{"formula": "W2NiCu", "sg": "P-3, #147", "xc": "DFT (r2SCAN)", "energy of formation [eV/atom]": 0.04}
{"formula": "RuTe2", "sg": "Pa-3", "xc": "DFT (r2SCAN)", "bulk modulus [GPa]": 120}
{"formula": "LiInPo2", "sg": "I-42d", "case": "start: HSE06", "xc": "G0W0 from HSE06 with spin-orbit coupling", "margin of the class by G0W0 [eV]": 0.78, "inversion energy by G0W0 (negative if inverted) [eV]": 0.78}
{"formula": "CrWF7", "sg": "C222_1, #20", "xc": "r2SCAN+U+rVV10", "energy of formation [eV/atom]": -2.79}
{"formula": "K2SnTe3", "sg": "Cmce", "case": "(311) surface", "xc": "DFT (r2SCAN)", "surface energy [J/m2]": 0.25}
{"formula": "Fe3Co4", "sg": "R-3, #148", "xc": "DFT (r2SCAN)", "energy of formation [eV/atom]": -0.18}
{"formula": "CaBiO(PO4)", "sg": "P21/c", "xc": "r2SCAN+rVV10", "bulk modulus [GPa]": 81}
{"formula": "SrSiAs2", "sg": "I-42d, #122", "xc": "diffusion Monte Carlo on cohesion (with LDA's fixed nodes, against r2SCAN)", "correction by diffusion Monte Carlo to the cohesive energy [eV per atom]": -0.06}
{"formula": "Pr3Ni4As4", "sg": "Immm, #71", "case": "(017) surface plane, spin-unpolarized", "xc": "DFT (r2SCAN)", "work function [eV]": 3.81}
{"formula": "NbV4Ga3", "sg": "Cmmm, #65", "xc": "DFT (r2SCAN)", "net moment [μB/atom]": 0.00}
{"formula": "Ir2WO6", "sg": "Pna21", "xc": "B3LYP", "calculated least direct gap [eV]": 1.50, "density [g/cm³]": 10.97, "energy above competing phases [meV/atom]": 65}
{"formula": "LaYIn4", "sg": "Amm2, #38", "xc": "DFT (r2SCAN)", "volume [Å³/atom]": 27.3}